DFT results

With r²SCAN, we obtain for a Si<sub>Y</sub> center in cubic yttrium sesquioxide (Ia-3) (charge +2, C1 but nearly C2 symmetry, local vibrational mode: the 3rd highest of 4) (remark: its lab check passed, but had no case like this) a Δω<sub>harm</sub> (²⁸Si→³⁰Si at defect Si) of -10.5 cm-1 and a harmonic isotopic shift on replacing ¹⁶O with ¹⁸O at a site 1.69 Å from the defect's Si of -17.5 cm-1.
With r²SCAN, we obtain for an In atom (bonded to 5 O; 2.95 Å from the defect) at interstitial H (charge -1; as H on metal; nearest metals In at 1.8 Å, Ga at 2.3 Å, Ga at 2.5 Å, In at 3.0 Å and In at 3.1 Å) in amorphous indium-gallium oxide (1:2 In:Ga) (remark: not checked against measurements; a learned potential made the glass; usually not the lowest form at this charge; without the cell's charged background, about 0.2 eV higher per unit of positive charge; with the core hole its sign may differ) an initial-state In 1s core-level shift (CLS) from the mean In binding energy in the defect-free film of 0.47 eV and an initial-state In 1s core-level binding energy shift relative to the same atom in the defect-free structure of -0.05 eV.